Simulation summary

Al<sub>8</sub>PdSc<sub>2</sub> (space group P4/mmm, #123) / DFT-LDA / density 3.77 g/cm3 / ΔE vs. competing phases 15 meV atom⁻¹ / DOS at the Fermi level 0.31 per eV per atom
SnYb (space group P4/mmm, #123) / r2SCAN meta-GGA / density 9.18 g/cm3 / ΔE vs. competing phases 13 meV atom⁻¹ / cohesive energy per atom 3.37 eV per atom / DOS at the Fermi level 0.61 per eV per atom
Fe3Ni6Ga (space group P21/m) / r2SCAN meta-GGA / density 8.74 g/cm3 / ΔE vs. competing phases 27 meV atom⁻¹ / cohesive energy per atom 4.63 eV per atom / DOS at the Fermi level 0.59 per eV per atom
CuMn2F9 (space group P-3m1) / r2SCAN meta-GGA / density 3.51 g/cm3 / ΔE vs. competing phases 22 meV atom⁻¹ / cohesive energy per atom 4.02 eV per atom / DOS at the Fermi level 0.13 per eV per atom
CaSb<sub>2</sub>F<sub>8</sub> (space group C2/m, #12) / r²SCAN+rVV10 / density 4.24 g/cm3 / ΔE vs. competing phases 23 meV atom⁻¹ / cohesive energy per atom 4.33 eV per atom
Ga<sub>3</sub>CuZr<sub>2</sub> (space group Cm, #8) / r2SCAN meta-GGA / density 7.49 g/cm3 / ΔE vs. competing phases -7 meV atom⁻¹ / cohesive energy per atom 4.56 eV per atom / DOS at the Fermi level 0.33 per eV per atom
Hg<sub>5</sub>Br<sub>2</sub> (space group C2/c, #15) / r²SCAN+rVV10 / density 9.94 g/cm3 / ΔE vs. competing phases 41 meV atom⁻¹ / cohesive energy per atom 1.19 eV per atom
IrSbSe<sub>4</sub> (space group C2/m, #12) / r²SCAN+rVV10 / density 7.28 g/cm3 / ΔE vs. competing phases -20 meV atom⁻¹ / cohesive energy per atom 3.87 eV per atom
NiZn<sub>16</sub>Tl<sub>15</sub>Li<sub>16</sub>S<sub>32</sub> (space group P1, #1) / r²SCANh / density 5.28 g/cm3
Ir<sub>6</sub>LaSi<sub>4</sub> (space group P-6m2, #187) / r2SCAN meta-GGA / density 14.14 g/cm3 / ΔE vs. competing phases -9 meV atom⁻¹ / cohesive energy per atom 6.81 eV per atom / DOS at the Fermi level 0.28 per eV per atom
GaCaN (space group P4/nmm, #129) / r2SCAN meta-GGA / density 4.32 g/cm3 / ΔE vs. competing phases -12 meV atom⁻¹ / cohesive energy per atom 4.10 eV per atom / DOS at the Fermi level 0.14 per eV per atom; vs experiment: GaCaN (phase not stated): density = 4.29 g/cm³ (tetragonal)
CeSbSe (space group P4/nmm) / r²SCAN+rVV10 / density 6.99 g/cm3 / ΔE vs. competing phases -112 meV atom⁻¹ / cohesive energy per atom 4.94 eV per atom / DOS at the Fermi level 0.30 per eV per atom
Al<sub>2</sub>Mg<sub>2</sub>S<sub>5</sub> (space group P-3m1, #164) / optB86b-vdW / density 2.43 g/cm3 / ΔE vs. competing phases 35 meV atom⁻¹
Co<sub>2</sub>AgTe<sub>4</sub> (space group Fd-3m, #227) / r2SCAN meta-GGA / density 7.42 g/cm3 / ΔE vs. competing phases 10 meV atom⁻¹ / cohesive energy per atom 3.19 eV per atom / DOS at the Fermi level 0.35 per eV per atom
Dy<sub>5</sub>SiS<sub>5</sub> (space group C2/m, #12) / r2SCAN meta-GGA / density 6.37 g/cm3 / ΔE vs. competing phases 0 meV atom⁻¹ / DOS at the Fermi level 0.18 per eV per atom
CoCu<sub>7</sub>La<sub>8</sub>O<sub>24</sub> (space group Pm-3m, #221) / r²SCAN+U / density 7.30 g/cm3 / ΔE vs. competing phases 40 meV atom⁻¹ / DOS at the Fermi level 0.04 per eV per atom
AgGdSe<sub>2</sub> (space group R-3m, #166) / r2SCAN meta-GGA / density 7.17 g/cm3 / ΔE vs. competing phases 42 meV atom⁻¹ / cohesive energy per atom 4.35 eV per atom; vs experiment: AgGdSe2 (tetragonal, AgYbS2 type, I41md): density = 7.03 g/cm³ (X-ray)
BaGaGe (space group P63/mmc) / r2SCAN meta-GGA / density 5.55 g/cm3 / ΔE vs. competing phases -6 meV atom⁻¹ / cohesive energy per atom 3.57 eV per atom / DOS at the Fermi level 0.45 per eV per atom
InSc<sub>7</sub>Y<sub>8</sub>O<sub>24</sub> (space group P-1, #2) / r²SCAN0 / density 5.20 g/cm3 / ΔE vs. competing phases 19 meV atom⁻¹
NaTiCO<sub>7</sub>P (space group P2<sub>1</sub>, #4) / r²SCAN+rVV10 / density 2.61 g/cm3 / ΔE vs. competing phases 53 meV atom⁻¹ / cohesive energy per atom 5.78 eV per atom
In<sub>8</sub>Ag (space group I4/mmm, #139) / DFT (PBEsol) / density 7.83 g/cm3 / ΔE vs. competing phases 41 meV atom⁻¹ / DOS at the Fermi level 0.45 per eV per atom
Y36W5TeO72 (space group P-1) / r2SCAN meta-GGA / density 5.82 g/cm3 / ΔE vs. competing phases 0 meV atom⁻¹ / cohesive energy per atom 7.05 eV per atom
Mn<sub>13</sub>Cu<sub>11</sub>O<sub>32</sub> (space group C2/m, #12) / r²SCAN+U / density 5.54 g/cm3 / ΔE vs. competing phases 20 meV atom⁻¹ / DOS at the Fermi level 0.02 per eV per atom
Nb<sub>2</sub>SiC (space group P6<sub>3</sub>/mmc, #194), spin-unpolarized / r2SCAN meta-GGA / density 6.74 g/cm3 / cohesive energy per atom 6.90 eV per atom / DOS at the Fermi level 0.301 per eV per atom